Sc6As2PS3 [No. 12]; LDA; density of electronic states g(E) within roughly 0.4 eV on either side of the Fermi level 0.407 states/eV per atom
MnRhSb [F-43m]; r²SCAN; density of electronic states g(E) within roughly 0.4 eV on either side of the Fermi level 0.592 states/eV per atom; degree of spin polarisation around E_F 4.66 %; largest atomic spin magnetic moment 4.025 Bohr magnetons
Ir2CdGa [No. 65]; r²SCAN; density of electronic states g(E) within roughly 0.4 eV on either side of the Fermi level 0.364 states/eV per atom; largest normal-mode wavenumber at the simulation cell's Brillouin-zone center 232.7 cm-1
Hf6NbCr2In3 [No. 65]; HSE; density of electronic states g(E) within roughly 0.4 eV on either side of the Fermi level 0.460 states/eV per atom; largest normal-mode wavenumber at the simulation cell's Brillouin-zone center 247.7 cm-1